a free-standing (100) film of 6 cation layers cut from monoclinic (P21/c) HfO2, with 2 NH3 taken up on each face per 27 Å² cell; r2SCAN+rVV10 (remark: not checked against measurements; sensitive to the arrangement of H; the k-mesh can miss a band edge); electron affinity (from the bulk band edge, mean of both faces) -0.11 eV